zinc-blende SiGe [F-43m], interstitial Zn, an ordered alloy, charge +2, atom: Ge with 4 Si at 2.40 to 2.47 Å and 1 Zn at 2.82 Å, 2.8 Å from the defect by HSE06 ΔSCF on r²SCAN geometries (remark: such values missed their lab check; one k-point can split like atoms by about 0.3 eV) => Ge 2p core-level shift relative to the perfect crystal 0.73 eV
Si [Fd-3m], interstitial Cl at the 90° Shockley partial, Burgers vector 1/6⟨112⟩, line along ⟨110⟩, glide plane (111), core structure: glide set, with the double-period reconstruction, one defect per 15.4 Å of line by HSE06 on r²SCAN geometries (remark: not checked against measurements) => ground-state charge of the core-segregated defect with EF at the middle of the band gap 1 e, stable q (bulk site, EF − EV = Eg/2) 1 e, (+1/-1) transition level above the bulk valence band maximum for the defect at the dislocation core 0.86 eV, Fermi level above the bulk VBM at which the defect in the bulk changes between charge states +1 and 0 1.10 eV
clean TiN (100) facet, HfCl4 adsorbed on a full inhibitor layer of butylphosphonic acid (bound by BuPO3H2 → PC4H10O3* + ½ H2; 5.6 per nm²), less one molecule per cell,, supercell area 1.78 nm², p_gas = 10 Pa by transition-state theory on r²SCAN+rVV10 (remark: not checked against measurements; with estimated vibrations) => log10(equilibrium coverage) of the molecularly adsorbed species at 250 °C, as a fraction of sites and with reactions neglected -8.8
the gas-phase reaction Al(CH3)3 + Si(OH)3(Si(OH)3) → Al(Si(OH)3)(CH3)2 + Si(OH)3(CH3), second reactant: a molecular model of an oxygen vacancy, which is an Si-Si bond; surface modeled: silica by r²SCAN-D4//ωB97X-D3(BJ) (remark: not checked against measurements; the pair has a much lower bound form, so the molecule may stay on the site instead) => 298 K reaction enthalpy -4.9 kJ mol⁻¹
F-terminated wurtzite ZnO(101̄0) with 11.9 F/nm², reaction Zn(NH3)* + NH3(g) → Zn(NH3)2* at a top Zn atom (originally bonded to 4 F and 1 O), 1.34 nm² surface cell by r²SCAN+rVV10 (remark: not checked against measurements; the surface is metastable, as it has a lower form) => energy change on ligand uptake -1.44 eV
gas-phase reaction BH2(OtBu) → BH + tBuOH by PBE0-D3(BJ) => magnitude of the imaginary vibrational frequency at the first-order saddle point 1272 cm^-1, dTS(B-H), breaking bond 1.573 Å, dTS(B-O), breaking bond 1.472 Å, TS O-H bond distance (bond being made) 1.057 Å
interstitial O at the asymmetric 77° grain boundary (9 -5 -4 -3)/(-3 8 -5 -7) in hcp Ru, site ranked 110 of 116 from the most stable by a learned potential, 1.09 solute atoms per nm² by PBEsol + Landauer transport (remark: the same calculation in r2SCAN missed its lab check on pure metals' clean boundaries) => increase in resistance-area product over the clean boundary 0.034 fΩ m², ASR (area-specific resistance) 0.740 fΩ m², mean reflection coefficient for electrons arriving from the (9 5̄ 4̄ 3̄) grain 52.2 %, mean reflection coefficient for electrons arriving from the (3̄ 8 5̄ 7̄) grain 55.7 %, area-normalised Landauer conductance, G/A 0.7293 ×10¹⁵ S/m²
ferroelectric o-phase (Pca21) Hf₀.₅Zr₀.₅O₂ (001) layer between two grounded V-terminated VN (111) contacts, abrupt monodomain MFM stack, ordered alloy of 8 cation layers, rs-VN strained to the ferroelectric's lattice, P with respect to cubic fluorite by PBEsol with a finer k-mesh on r²SCAN+rVV10 geometries (remark: the same calculation in HSE06 missed its lab check) => n-type SBH (polarization away from the interface) 1.05 eV, n-type SBH (polarization into the interface) 1.35 eV, p-type Schottky barrier with polarisation pointing away from the interface 3.00 eV, Schottky barrier for holes ΦBp (P toward the contact) 2.70 eV
CH₃CHCH₂ adsorbate on an ε-TaN(101̄1) slab with N termination by rev-vdW-DF2 (remark: this method missed its lab check on binding energies) => adsorption free energy in the harmonic approximation at 200 °C and 10 Pa -0.74 eV, adsorption free energy in the harmonic approximation at 300 °C and 10 Pa -0.45 eV, adsorption free energy in the harmonic approximation at 400 °C and 10 Pa -0.18 eV
gas-phase reaction TiCl(NMe2)3 → TiCl(NMe2)2 + NMe2 by ωB97M-V//PBE0-D3(BJ) (remark: not checked against measurements; unsure, as CCSD(T) disagrees) => bond dissociation enthalpy at 298 K 313.9 kJ mol⁻¹, reaction Gibbs free energy at 298 K and 1 bar 252 kJ mol⁻¹, reaction Gibbs free energy at 500 K and 1 bar 209 kJ mol⁻¹, reaction Gibbs free energy at 700 K and 1 bar 168 kJ mol⁻¹
wurtzite Al₀.₆₇Sc₀.₃₃N in which Ca replaces 6.25% of the cations and 2.08% of the N sites are left vacant for charge compensation, 0 GPa, Al₂₉Sc₁₆Ca₃N₄₇ quasirandom supercell, single configuration, one polar domain by r²SCAN+rVV10 (remark: not checked against measurements) => elastic stiffness constant C11 261 GPa, elastic stiffness constant C12 136 GPa, elastic stiffness constant C13 122 GPa, elastic stiffness constant C33 201 GPa, elastic stiffness constant C44 93 GPa
gallium arsenide GaAs, C_Ga, charge state +1, free-carrier scattering neglected, defect concentration 1 × 10²⁰ cm⁻³ by HSE06 (partly with r²SCAN force constants) + T-matrix and Boltzmann transport (remark: the same calculation in r2SCAN missed its lab check on dopants that give free carriers) => lattice thermal conductivity at 300 K with defect scattering from the mass difference only 38.2 W m-1 K-1